| Compound | Symmetry | Method | Remark | Result |
|---|---|---|---|---|
| Ba2MgAlTe5 | Cmc21 | r2SCAN+rVV10 | - | number of 5p electrons per barium atom in filled states 6.0; centre of gravity of the occupied Ba 5p states with respect to the Fermi energy -12.63 eV; number of 3p electrons per aluminum atom in filled states 1.9; number of 5s electrons per tellurium atom in filled states 1.8; centre of gravity of the occupied Te 5s states with respect to the Fermi energy -10.04 eV; number of 5p electrons per tellurium atom in filled states 5.0 |
| MgRu2Sn2 | P4/mbm | DFT-r2SCAN | - | rigidity modulus 50.9 GPa; modulus of elasticity 137 GPa; negative ratio of transverse to axial strain 0.34; ρ_calc 8.65 g/cm³; incompressibility K 146 GPa; universal anisotropy index (5G_V/GR + KV/KR − 6) 1.2 |
| MgAgIn2 | R-3m | DFT-r2SCAN | - | nearest-neighbour bond length d(Ag–In) 2.92 Å; nearest-neighbour bond length d(Mg–In) 3.08 Å |
| IrZn8Ga2 | C2/m | DFT-r2SCAN | - | number of 4p electrons per gallium atom in filled states 3.2; centre of gravity of the occupied Ga 4p states with respect to the Fermi energy -3.75 eV |
| ZrCoAl3 | Pnma | DFT-r2SCAN | - | nearest-neighbour bond length d(Co–Al) 2.30 Å; nearest-neighbour bond length d(Zr–Al) 2.88 Å |
| Eu2RhSbO7 | Imma | DFT-r2SCAN | - | formation energy -2.3 eV/atom |
| Pd6InBi | P4/mmm | DFT-r2SCAN | - | imaginary part of the interband dielectric function at 3 eV 12; imaginary part of the interband dielectric function at 5 eV 5.5 |
| PdSb2 | Pnnm | DFT-r2SCAN | metallic, and in good metals electrons carry most of the heat | κe (Wiedemann–Franz, 300 K) 40 W/(m K); Pugh's ductility index (B/G) 2.68; longitudinal wave velocity 4.15 km/s; vt 2.07 km/s; average sound velocity 2.33 km/s; Debye temperature θD 240 K; minimum phonon thermal conductivity 0.56 W/(m K) |